RbBr2Cl in Pmc21 | r²SCAN+rVV10 with independent particles and HSE06's gap, at 589 nm | optical birefringence at λ = 589 nm (provided ħω is below the direct bandgap): 1.023 | refractive index at 589 nm (for photon energies below the direct gap): 2.27
zinc molybdenum oxide (ZnMoO4) in P2/c | r²SCAN with independent particles and HSE06's gap, at 589 nm | optical birefringence at λ = 589 nm (provided ħω is below the direct bandgap): 0.229 | refractive index at 589 nm (for photon energies below the direct gap): 2.48
Cs2SeCl6 in Fm-3m | r²SCAN+rVV10 with independent particles and HSE06's gap, at 589 nm | optical birefringence at λ = 589 nm (provided ħω is below the direct bandgap): 0.000 | refractive index at 589 nm (for photon energies below the direct gap): 2.18
CdInCl3 in Pnma | r²SCAN+rVV10 with independent particles and HSE06's gap, at 589 nm | optical birefringence at λ = 589 nm (provided ħω is below the direct bandgap): 0.088 | refractive index at 589 nm (for photon energies below the direct gap): 2.20